* Pt6AlPb (I4/mmm): r²SCAN calculated band gap 0.0 eV
* KGaTe2 (I4/mcm): r2SCAN+rVV10 bulk modulus 23 GPa
* Hf3Ta2C5 (Immm), (105) surface: the study of adsorption in HSE06+D4 (starting from r2SCAN's structures) adsorption energy of O by HSE06+D4 0.15 eV
* (111)-oriented Li5Ag4CuSc6In4O20 surface (C2/m): r²SCAN (remark: may be polar) surface energy 1.2 J/m2